DFT results

crystal  space group  case  functional  remark  result  experiment
VTaAsP  No. 44  -  DFT (PBE)  -  formation energy -0.6 eV per atom  -
zinc blende Si0.5Ge0.5  -  -  AM05  -  formation energy 0.0 eV per atom  -
Al4WTi  No. 38  [001] axis strained uniaxially by -1%  MACE-MPA-0 (machine-learned potential)  -  volume 15 Å³ per atom  -
ordered In0.5Ga0.5Sb  No. 156  -  DFT (PBEsol)  without LO-TO splitting  highest zone-center phonon frequency 205 cm⁻¹  -
CaMn2SbBi  No. 156  [11-20] axis strained uniaxially by -1.6%  DFT (PBEsol)  doubtful  density of states within about 0.2 eV of the Fermi level 0.350 states/eV per atom  -
tetragonal TlS  I4/mcm  at 4 GPa  HSEsol  -  calculated band gap 0.6 eV  TlS (I4/mcm) at ambient pressure: band gap 0.9 eV
VZrS4  No. 7  antiferromagnetic order between adjacent (001) planes  DFT (PBEsol)  -  density of states within about 0.4 eV of the Fermi level 0.445 states/eV per atom; largest spin moment on one atom 0.926 μB; energy relative to the ferromagnetic start 71.19 meV per V atom  -
ordered In0.8Ga0.2As  No. 44  -  DFT (PBEsol)  -  formation energy -0.2 eV per atom  -